Simulation summary

compound & space group & method & volume [Å³ per atom] \\
\hline
Pd3Au3Ag3In5Sn & R3 & r2SCAN & 20.0 \\
Br$_{6}$HfLi$_{2}$ & P-31m, no. 162 & r²SCAN+D3(BJ) & 26.3 \\